PBEsol ΔSCF on r2SCAN geometries predicts that Se on the O site (SeO) in monoclinic InGaZnO$_4$ (space group P2/m) (Ga and Zn ordered in rows, charge 0, on the O site with 1 Ga at 1.94 Å and 3 In at 2.21 to 2.23 Å, atom: O with 2 Ga at 1.90 to 1.92 Å and 2 Zn at 2.05 Å, 4.2 Å from the defect) (remark: such values missed their lab check) has a core-level O 1s binding-energy shift (relative to the same site in the perfect crystal) of 0.31 eV and a core-level O 1s binding-energy shift (relative to the mean over O's sites in the perfect crystal) of 0.40 eV.